Computed values

According to r2SCAN, cubic NaAu<sub>3</sub>HfTe<sub>4</sub> (space group P-43m) has a hole effective mass (harmonic mean over directions) of 0.324 m_e.
According to PET-MAD-S 1.6+D3(BJ) (machine-learned potential), monoclinic CsNaLiSb (space group P2<sub>1</sub>/m) has a volume per atom of 36.4 Å3/atom.